DFT results

m-ZrO₂(1̄11) fluorinated to 18.0 F per nm², reaction Zr* + DME(g) → Zr(DME)* (DME = 1,2-dimethoxyethane) at a top Zr atom (originally bonded to 6 F; already out on the surface, 6.4 Å from its lattice site), 1.33 nm² cell of a rebuilt version of the surface
functional: RPBE//r2SCAN+rVV10
remark: not checked against measurements; includes a rearrangement of the surface; the surface has many rebuilt forms, and lower ones may exist; the surface is metastable, as it has a lower form
reaction energy of the ligand's uptake: 0.19 eV